Calculated properties

| Formula | Space group | Method | Result |
|---|---|---|---|
| Ni$_2$MgTeO$_6$ | P2$_1$/c, no. 14 | r²SCAN+U | elastic constant (C11) 330 GPa; elastic constant (C12) 110 GPa; elastic constant (C13) 76.0 GPa; elastic constant (C22) 297 GPa; elastic constant (C23) 96.6 GPa; elastic constant (C33) 179 GPa |
| NiGa2TeO6 | C2/c | r²SCAN+U | elastic constant (C46) 4.5 GPa |
| Sn$_2$Ir$_6$B | Fm$\bar{3}$m, no. 225 | r²SCAN | elastic constant (C11) 440 GPa; elastic constant (C12) 192 GPa; elastic constant (C44) 126 GPa |
| alpha-CaAlF5 | C2/c | r²SCAN | elastic constant (C11) 203 GPa; elastic constant (C12) 25.4 GPa; elastic constant (C13) 64.4 GPa; elastic constant (C22) 153 GPa; elastic constant (C23) 55.0 GPa; elastic constant (C33) 132 GPa |
| RhZr$_2$Ge | Pmc2$_1$, no. 26 | r²SCAN | elastic constant (C11) 207 GPa; elastic constant (C12) 119 GPa; elastic constant (C13) 135 GPa; elastic constant (C22) 237 GPa; elastic constant (C23) 98.5 GPa; elastic constant (C33) 179 GPa |
| TaRbSBr$_4$ | C2, no. 5 | r²SCAN+rVV10 | elastic constant (C44) 14.6 GPa; elastic constant (C55) 8.0 GPa; elastic constant (C66) 13.3 GPa; elastic constant (C15) 0.5 GPa; elastic constant (C25) 2.0 GPa; elastic constant (C35) -4.4 GPa |
| C$_5$H$_{11}$MnNO$_6$ | Cc, no. 9 | r²SCAN+U+rVV10 | elastic constant (C11) 44.6 GPa; elastic constant (C12) 26.3 GPa; elastic constant (C13) 20.2 GPa; elastic constant (C22) 49.2 GPa; elastic constant (C23) 22.0 GPa; elastic constant (C33) 25.5 GPa |
| GaSe2 | P1 | r²SCAN+rVV10 | elastic constant (C24) -6.3 GPa; elastic constant (C25) -2.6 GPa; elastic constant (C26) -7.2 GPa; elastic constant (C34) 4.3 GPa; elastic constant (C35) -15.8 GPa; elastic constant (C36) -0.5 GPa |